Computed values

| formula | space group | method | average Cs-site bond length (6 nearest neighbors) [Å] |
|---|---|---|---|
| Cs2YBiS4 | P2/m, no. 10 | r²SCAN | 3.489 |
| Cs5AuCl4 | C2/m, no. 12 | HSE06 | 3.558 |